Calculated properties

Sr$_{2}$Te$_{3}$O$_{8}$ (space group C2/c, #15) / r²SCAN / splitting of the top two valence bands: 0.00 eV
PbZnSn$_{2}$Cl$_{8}$ (space group P$\bar{1}$, #2) / r2SCAN+rVV10 / effective mass of holes at an angle of 8° to [1$\bar{1}$1]: 1.2 m0 / effective mass of holes at an angle of 17° to [011]: 2.0 m0 / hole mass 21° off the a-axis: 3.1 m0